{"compound": "monoclinic Sc5Te8", "space_group": "C2/m, monoclinic", "system": "(11-1) surface", "method": "r²SCAN", "r2SCAN molecular adsorption energy of NH3 [eV]": -1.19}
{"compound": "cubic Sc3SbTe3", "space_group": "I4132, cubic", "system": "(100) surface", "method": "r²SCAN", "r2SCAN molecular adsorption energy of NH3 [eV]": -1.19}
{"compound": "BaMgSi", "space_group": "P4/nmm", "system": "(001) surface", "method": "r²SCAN", "r2SCAN molecular adsorption energy of NH3 [eV]": -0.48}
{"compound": "cubic BiCoTi", "space_group": "F-43m, cubic", "system": "(110) surface", "method": "r²SCAN", "r2SCAN molecular adsorption energy of NH3 [eV]": -1.16}
{"compound": "orthorhombic ZnTi2N", "space_group": "Cmcm, orthorhombic", "system": "(150) surface", "method": "r²SCAN", "r2SCAN molecular adsorption energy of NH3 [eV]": -1.17}
{"compound": "trigonal In2NbTi3N2", "space_group": "P3m1, trigonal", "system": "(10-10) surface", "method": "r²SCAN", "r2SCAN molecular adsorption energy of NH3 [eV]": -1.01}
{"compound": "monoclinic Ga3ZnZr2", "space_group": "Cm, monoclinic", "system": "(31-1) surface", "method": "r²SCAN", "r2SCAN molecular adsorption energy of NH3 [eV]": -1.20}
{"compound": "monoclinic Ti7Ga2O6", "space_group": "C2/m, monoclinic", "system": "(20-1) surface", "method": "r²SCAN", "r2SCAN molecular adsorption energy of NH3 [eV]": -1.04}
{"compound": "cubic AlY3", "space_group": "Pm-3m, cubic", "system": "(111) surface", "method": "r²SCAN", "r2SCAN molecular adsorption energy of NH3 [eV]": -0.91}
{"compound": "orthorhombic Cu4HfY2Ge4", "space_group": "Immm, orthorhombic", "system": "(011) surface", "method": "r²SCAN", "r2SCAN molecular adsorption energy of NH3 [eV]": -1.09}
{"compound": "orthorhombic GaTi4C2", "space_group": "Cmcm, orthorhombic", "system": "(130) surface", "method": "r²SCAN", "r2SCAN molecular adsorption energy of NH3 [eV]": -1.21}
{"compound": "orthorhombic Ni4Y3P4", "space_group": "Immm, orthorhombic", "system": "(017) surface", "method": "r²SCAN", "r2SCAN molecular adsorption energy of NH3 [eV]": -1.09}
{"compound": "BaIn4", "space_group": "I4/mmm", "system": "(100) surface", "method": "r²SCAN", "r2SCAN molecular adsorption energy of NH3 [eV]": -0.70}
{"compound": "tetragonal In3Ba7O2", "space_group": "I4/mmm, tetragonal", "system": "(001) surface", "method": "r²SCAN", "r2SCAN molecular adsorption energy of NH3 [eV]": -0.56}
{"compound": "tetragonal Nd4GeS3", "space_group": "I4/mmm, tetragonal", "system": "(100) surface", "method": "r²SCAN", "r2SCAN molecular adsorption energy of NH3 [eV]": -0.80}
{"compound": "hexagonal ZrO", "system": "(11-20) surface", "method": "r²SCAN", "r2SCAN molecular adsorption energy of NH3 [eV]": -1.18}
{"compound": "C40 TiSi2", "system": "(11-21) surface", "method": "r²SCAN", "r2SCAN molecular adsorption energy of NH3 [eV]": -1.35}
{"compound": "orthorhombic BeNb4C2", "space_group": "Cmcm, orthorhombic", "system": "(130) surface", "method": "r²SCAN", "r2SCAN molecular adsorption energy of NH3 [eV]": -1.19}
{"compound": "orthorhombic Ni6Sr3As4P2", "space_group": "Immm, orthorhombic", "system": "(011) surface", "method": "r²SCAN", "r2SCAN molecular adsorption energy of NH3 [eV]": -0.75}
{"compound": "Gd3Hg5", "space_group": "Cmcm", "system": "(111) surface", "method": "r²SCAN", "r2SCAN molecular adsorption energy of NH3 [eV]": -1.09}
{"compound": "orthorhombic In2Sc", "space_group": "Cmmm, orthorhombic", "system": "(010) surface", "method": "r²SCAN", "r2SCAN molecular adsorption energy of NH3 [eV]": -1.11}
{"compound": "HfMn2", "space_group": "P63/mmc", "system": "(10-10) surface", "method": "r²SCAN", "r2SCAN molecular adsorption energy of NH3 [eV]": -1.19}
{"compound": "TiP", "space_group": "P63/mmc", "system": "(10-10) surface", "method": "r²SCAN", "r2SCAN molecular adsorption energy of NH3 [eV]": -1.09}
{"compound": "DyS2", "space_group": "P4/nmm", "system": "(111) surface", "method": "r²SCAN", "r2SCAN molecular adsorption energy of NH3 [eV]": -1.09}